First-principles data

Q: What does r²SCAN give for ZrO2 in the tetragonal P42/nmc structure with Sc replacing 6.25% of the cations, charge-balanced by vacancies on 1.56% of the O sites (in-plane lattice fixed to the polar phase's (111) plane at 0% biaxial strain, most stable orientation of this phase, one Zr30Sc2O63 special quasirandom structure) (remark: not checked against measurements)?
A: The direction-averaged optical permittivity is 5.03.

Q: What does r²SCAN+rVV10 give for t-phase (P42/nmc) Hf0.5Zr0.5O2 with Gd and Ga dopants on 6.25% and 6.25% of the cation sites and compensating vacancies on 3.12% of the O sublattice (relaxed lattice parameters and positions (zero stress), one Hf14Zr14Gd2Ga2O62 SQS, no configurational averaging) (remark: not checked against measurements)?
A: The direction-averaged optical permittivity is 4.82.

Task: estimate the PBEsol result for polar orthorhombic (Pca21) HfO2 with Sc on 3.12% of the cation sites and Ta on 3.12% of the cation sites (stress-free, one quasi-random Hf30ScTaO64 cell) (remark: not checked against measurements).
Answer: direction-averaged optical permittivity 5.18

Q: What does r²SCAN give for Hf0.5Zr0.5O2 in the tetragonal P42/nmc structure with Yb replacing 6.25% of the cations, charge-balanced by vacancies on 1.56% of the O sites (relaxed lattice parameters and positions (zero stress), one Hf15Zr15Yb2O63 SQS, no configurational averaging) (remark: not checked against measurements)?
A: The direction-averaged optical permittivity is 4.85.

Q: What does HSE06 give for niobium- and nitrogen-doped tetragonal Hf0.5Zr0.5O2 (space group P42/nmc) with Nb on 12.5% of the cation sites and N on 6.25% of the anion sites (relaxed lattice parameters and positions (zero stress), one Hf14Zr14Nb4O60N4 SQS, no configurational averaging) (remark: not checked against measurements; the tetragonal cell is distorted, and is tetragonal only on average)?
A: The direction-averaged optical permittivity is 4.88.

Q: What does LDA give for HfO2 in the tetragonal P42/nmc structure with La replacing 6.25% of the cations, charge-balanced by vacancies on 1.56% of the O sites (in-plane lattice fixed to the polar phase's (111) plane at -2% biaxial strain, most stable orientation of this phase, one Hf30La2O63 special quasirandom structure) (remark: not checked against measurements; the tetragonal cell is distorted, and is tetragonal only on average)?
A: The direction-averaged optical permittivity is 5.16.

Task: estimate the PBEsol result for Hf0.5Zr0.5O2 in the tetragonal P42/nmc structure with Ni replacing 6.25% of the cations, charge-balanced by vacancies on 3.12% of the O sites (relaxed lattice parameters and positions (zero stress), one Hf15Zr15Ni2O62 SQS, no configurational averaging) (remark: not checked against measurements; the tetragonal cell is distorted, and is tetragonal only on average).
Answer: direction-averaged optical permittivity 5.40

Q: What does LDA give for monoclinic (P21/c) ZrO2 with Sn on 6.25% of the cation sites (stress-free, one quasi-random Zr30Sn2O64 cell) (remark: not checked against measurements)?
A: The direction-averaged optical permittivity is 5.28.

Task: estimate the r²SCAN+rVV10 result for tetragonal (P42/nmc) Hf0.5Zr0.5O2 with La on 6.25% of the cation sites, Ge on 3.12% of the cation sites and compensating vacancies on 1.56% of the O sites (stress-free, one quasi-random Zr15Hf14La2GeO63 cell) (remark: not checked against measurements).
Answer: direction-averaged optical permittivity 4.87

Q: What does HSE06 give for polar orthorhombic (Pca21) ZrO2 with Al on 6.25% of the cation sites and W on 3.12% of the cation sites (stress-free, one quasi-random Zr29Al2WO64 cell) (remark: not checked against measurements)?
A: The direction-averaged optical permittivity is 4.61.

Task: estimate the LDA result for HfO2 in the tetragonal P42/nmc structure with Fe replacing 12.5% of the cations, charge-balanced by vacancies on 3.12% of the O sites (relaxed lattice parameters and positions (zero stress), one Hf28Fe4O62 SQS, no configurational averaging) (remark: not checked against measurements; the tetragonal cell is distorted, and is tetragonal only on average; the gap is narrow, which makes responses unsure).
Answer: direction-averaged optical permittivity 5.52

Q: What does r²SCAN+rVV10 give for cerium-doped Hf0.5Zr0.5O2 in the polar Pca2_1 phase, Ce on 12.5% of cation sites (relaxed lattice parameters and positions (zero stress), one Hf14Zr14Ce4O64 SQS, no configurational averaging) (remark: not checked against measurements)?
A: The direction-averaged optical permittivity is 5.17.

Task: estimate the r²SCAN result for tetragonal (P42/nmc) HfO2 (clamped to the polar phase's (001) plane at -1% biaxial strain, in its own lowest orientation) (remark: not checked against measurements).
Answer: direction-averaged optical permittivity 4.75

Q: What does PBEsol give for tetragonal (P42/nmc) ZrO2 doped with 12.5 at.% Ce (cation basis) (in-plane lattice fixed to the polar phase's (111) plane at -2% biaxial strain, most stable orientation of this phase, one Zr28Ce4O64 special quasirandom structure) (remark: not checked against measurements)?
A: The direction-averaged optical permittivity is 5.89.

Q: What does PBEsol give for ZrO2:(Sc,Nb) in the polar Pca2₁ phase, on 6.25% and 6.25% of cation sites respectively (relaxed lattice parameters and positions (zero stress), one Zr28Sc2Nb2O64 SQS, no configurational averaging) (remark: not checked against measurements)?
A: The direction-averaged optical permittivity is 5.61.

Q: What does HSE06 give for monoclinic (P21/c) HfO2 with Sc on 6.25% of the cation sites and Nb on 6.25% of the cation sites (stress-free, one quasi-random Hf28Sc2Nb2O64 cell) (remark: not checked against measurements)?
A: The direction-averaged optical permittivity is 4.35.

Task: estimate the LDA result for Hf0.5Zr0.5O2 (polar orthorhombic, No. 29) doped with V on 6.25% of cation sites and N on 3.12% of anion sites (relaxed lattice parameters and positions (zero stress), one Hf15Zr15V2O62N2 SQS, no configurational averaging) (remark: not checked against measurements).
Answer: direction-averaged optical permittivity 5.60

Q: What does PBEsol give for Pca21-phase ZrO2 doped with 12.5% Gd and 6.25% Ge (cation-site basis) and containing 3.12% compensating O vacancies (O-site basis) (relaxed lattice parameters and positions (zero stress), one Zr26Gd4Ge2O62 SQS, no configurational averaging) (remark: not checked against measurements; the polar phase is strongly distorted)?
A: The direction-averaged optical permittivity is 5.27.

Q: What does r²SCAN+rVV10 give for the tetragonal polymorph of ZrO2 (P42/nmc) with 12.5% of its cations replaced by La, one cation plane normal to the polar phase's b axis being filled before the adjacent one is started, and 3.12% of its O sites left vacant to balance the charge (relaxed lattice, Zr28La4O62 simulation cell) (remark: not checked against measurements; the tetragonal cell is distorted, and is tetragonal only on average)?
A: The direction-averaged optical permittivity is 4.99.

Task: estimate the LDA result for Pca21-phase HfO2 doped with 3.12% La and 3.12% Gd (cation-site basis) and containing 1.56% compensating O vacancies (O-site basis) (relaxed lattice parameters and positions (zero stress), one Hf30LaGdO63 SQS, no configurational averaging) (remark: not checked against measurements).
Answer: direction-averaged optical permittivity 5.13

Q: What does HSE06 give for Pca21-phase ZrO2 doped with 12.5% Y and 6.25% Ge (cation-site basis) and containing 3.12% compensating O vacancies (O-site basis) (relaxed lattice parameters and positions (zero stress), one Zr26Y4Ge2O62 SQS, no configurational averaging) (remark: not checked against measurements; the polar phase is strongly distorted)?
A: The direction-averaged optical permittivity is 4.46.

Q: What does r²SCAN give for t-phase (P42/nmc) ZrO2 with La and Gd dopants on 6.25% and 6.25% of the cation sites and compensating vacancies on 3.12% of the O sublattice (relaxed lattice parameters and positions (zero stress), one Zr28La2Gd2O62 SQS, no configurational averaging) (remark: not checked against measurements)?
A: The direction-averaged optical permittivity is 4.96.

Task: estimate the r²SCAN result for P21/c-phase ZrO2 doped with molybdenum (6.25% of cation sites), charge-balanced by cation vacancies (3.12% of cation sites) (relaxed lattice parameters and positions (zero stress), one Zr29Mo2O64 SQS, no configurational averaging) (remark: not checked against measurements).
Answer: direction-averaged optical permittivity 5.01

Q: What does LDA give for ZrO2, tetragonal, S.G. P42/nmc, cation sites 6.25% La and 6.25% Ta (in-plane lattice fixed to the polar phase's (001) plane at -2% biaxial strain, most stable orientation of this phase, one Zr28La2Ta2O64 special quasirandom structure) (remark: not checked against measurements)?
A: The direction-averaged optical permittivity is 5.58.

Q: What does r²SCAN+rVV10 give for Hf0.5Zr0.5O2 in the tetragonal P42/nmc structure with Al replacing 6.25% of the cations, charge-balanced by vacancies on 1.56% of the O sites (in-plane lattice fixed to the polar phase's (111) plane at +1% biaxial strain, most stable orientation of this phase, one Hf15Zr15Al2O63 special quasirandom structure) (remark: not checked against measurements; the tetragonal cell is distorted, and is tetragonal only on average)?
A: The direction-averaged optical permittivity is 4.79.

Q: What does r²SCAN give for polar orthorhombic (Pca21) ZrO2 with Sc on 3.12% of the cation sites and V on 3.12% of the cation sites (stress-free, one quasi-random Zr30ScVO64 cell) (remark: not checked against measurements)?
A: The direction-averaged optical permittivity is 5.11.

Q: What does LDA give for Hf0.5Zr0.5O2 in the tetragonal P42/nmc structure with Ga replacing 6.25% of the cations, charge-balanced by vacancies on 1.56% of the O sites (in-plane lattice fixed to the polar phase's (111) plane at -3% biaxial strain, most stable orientation of this phase, one Hf15Zr15Ga2O63 special quasirandom structure) (remark: not checked against measurements; the tetragonal cell is distorted, and is tetragonal only on average)?
A: The direction-averaged optical permittivity is 5.17.

Q: What does r²SCAN give for HfO2 in the tetragonal P42/nmc structure with In replacing 6.25% of the cations, charge-balanced by vacancies on 1.56% of the O sites (in-plane lattice fixed to the polar phase's (001) plane at -2% biaxial strain, most stable orientation of this phase, one Hf30In2O63 special quasirandom structure) (remark: not checked against measurements; the tetragonal cell is distorted, and is tetragonal only on average)?
A: The direction-averaged optical permittivity is 4.69.

Task: estimate the PBEsol result for tantalum- and nitrogen-doped tetragonal Hf0.5Zr0.5O2 (space group P42/nmc) with Ta on 6.25% of the cation sites and N on 3.12% of the anion sites (relaxed lattice parameters and positions (zero stress), one Hf15Zr15Ta2O62N2 SQS, no configurational averaging) (remark: not checked against measurements; the cell is held, and may deform if free).
Answer: direction-averaged optical permittivity 5.51

Q: What does LDA give for monoclinic (P21/c) ZrO2 with Ga on 3.12% of the cation sites, Sc on 3.12% of the cation sites and compensating vacancies on 1.56% of the O sites (stress-free, one quasi-random Zr30GaScO63 cell) (remark: not checked against measurements)?
A: The direction-averaged optical permittivity is 5.24.

Q: What does r²SCAN give for Al,F-codoped monoclinic ZrO2 (P21/c) with Al on 3.12% of cation sites and F on 1.56% of anion sites (relaxed lattice parameters and positions (zero stress), one Zr31AlO63F SQS, no configurational averaging) (remark: not checked against measurements)?
A: The direction-averaged optical permittivity is 4.77.

Q: What does PBEsol give for polar orthorhombic (Pca21) HfO2 with Lu on 3.12% of the cation sites and Ta on 3.12% of the cation sites (stress-free, one quasi-random Hf30LuTaO64 cell) (remark: not checked against measurements)?
A: The direction-averaged optical permittivity is 5.16.